Calculated properties

With DD-r²SCAN, we obtain for the point defect Cu_Zn in wurtzite OZn (space group P63mc) (net magnetization 2 μB (q = +1), 1 μB (q = 0)) (remark: from an extrapolated curve; such values missed their lab check) an energy released on relaxing charge state +1 from the equilibrium geometry of charge state 0 to its own of 0.70 eV and a Huang–Rhys factor S for relaxation in charge state +1 from the geometry of charge state 0 of 16.
With rev-vdW-DF2, we obtain for the reaction Cu(iPr-amd)* → Cu(CH3CH(CH2)NC(CH3)NCH(CH3)CH3)* + H* on Al-terminated θ-CuAl2(001) precovered with 2.7 CH3CH(CH2)CH3 per nm² (1.83 nm² cell, iPr-amd: N,N'-diisopropylacetamidinate) (remark: the surface itself rearranges; counts from the reactant's rearranged layer; the search may have missed a lower arrangement of the layer) a TS C···H distance (bond cleavage) of 1.59 angstrom, an imaginary frequency of the transition state (magnitude, rigid slab) of 1236 cm-1, a Q_ads^TS (Bader, net) of -2.01 e and a ZPE difference between transition state and initial state of -0.20 eV.
With TASK on r²SCAN+rVV10 geometries, we obtain for substitutionally Br-doped HfS2 (P-3m1, 2.08% of S sites, 6.2×10²⁰ cm⁻³) (bulk layered material, ordered neutral dopants, lattice constants fixed at pristine r2SCAN+rVV10 values, SOC neglected) (remark: the same calculation in HSE06 missed its lab check) a rigid-band electron optical effective mass of the undoped host at equal carrier density of 0.707 mₑ and an unscreened ħω_p (undoped host, rigid bands, same electron concentration) of 1.10 eV.
With r2SCAN, we obtain for vacancy-compensated Lu-doped Pca2₁ Hf0.5Zr0.5O2, Lu on 6.25% of cation sites and vacancies on 1.56% of O sites (epitaxially strained to the (111) plane of the polar phase at 0% biaxial strain, in its own lowest-energy orientation, single Hf15Zr15Lu2O63 SQS) (remark: not checked against measurements) a ΔE vs. polar Pca21 film of 0.0 meV per formula unit.